We ran rev-vdW-DF2 on Ru substituting for Hf (15-fold site) in Hf3AlN in Cmcm (1 in 18) (remark: doubtful: it includes the strain energy of another functional's geometry) and found that its ΔE_sub is 1.6 eV. When substitutional Sn on the P site (Sn_{P}) (site 1 of 2) in CaP in #189 (substituted fraction x = 1/18) is calculated with DFT-HSE06 (remark: doubtful: it includes the strain energy of another functional's geometry), the ΔE_sub is 2.5 eV. We ran PET-OMat-S+D3(BJ) (machine-learned potential) on substitutional Cl on the S site (Cl_{S}) (site 2 of 2) in ordered In0.875Ga0.125Se0.75S0.25 in #6 (substituted fraction x = 1/4) and found that its ΔE_sub is -0.1 eV. We ran DFT-PBEsol on Mg substituting for Sc in LaScP in I4/mmm (1 in 10) and found that its ΔE_sub is 0.2 eV. When Ti substituting for Zr in 1T-ZrTe2 in P-3m1 (1 in 9) is calculated with PET-MAD-S 1.6 (machine-learned potential) (remark: doubtful: it includes the strain energy of another functional's geometry), the ΔE_sub is 0.9 eV. We ran PET-OMat-S (machine-learned potential) on substitutional Mn on the Fe site (Mn_{Fe}) (12-fold site) in Fe5GaP in #123 (substituted fraction x = 1/20) and found that its ΔE_sub is 0.0 eV. We ran PET-MAD-S 1.6 (machine-learned potential) on Ca substituting for Sr in Sr2Pd4In3Ga in P-4m2 (1 in 8) and found that its ΔE_sub is 0.2 eV. We ran DFT (LDA) on substitutional Pt on the Ge site (Pt_{Ge}) in chalcopyrite ZnGeAs2 in #122 (substituted fraction x = 1/8) (remark: doubtful: it includes the strain energy of another functional's geometry) and found that its ΔE_sub is 1.2 eV.